First-principles data

Crystal, Symmetry, Functional, Lowest optical phonon at the zone centre (negative if imaginary) [cm⁻¹]
Mg2CdZnO4, Cm, MACE-MPA-0 (machine-learned potential), 73.86
orthorhombic AgAu₂Pt₃, "Amm2, orthorhombic", GGA-PBEsol, 41.90
monoclinic GaO₃Sc, "C2/m, monoclinic", MACE-MPA-0 (machine-learned potential), 95.41
monoclinic Al₂N₅Sc₃, "C2/m, monoclinic", GGA-PBEsol, 159.4
rhombohedral Al₃Co, "R3̄m, rhombohedral", PET-OMat-S (machine-learned potential), 116.0
VW2Ge2Si4, Fmmm, GGA-PBE, 120.3
orthorhombic IrO₄Ti, "Cmmm, orthorhombic", GGA-PBEsol, -79.54
Na5Cl3Br2, C2/m, MACE-MPA-0+D3(BJ) (machine-learned potential), 73.60